r2SCAN run on V2P5O16(001) surface in P2/c, no. 13, top layer O, then PO finished: atom-projected moment m of the V atoms closest to the surface = 1.11 Bohr magnetons
HSE06 run on Nd3NaGeS7(11-20) surface in P63, no. 173, top layer Nd, then S, from the bulk band edges (remark: 4f levels left out) finished: electron affinity = 2.18 eV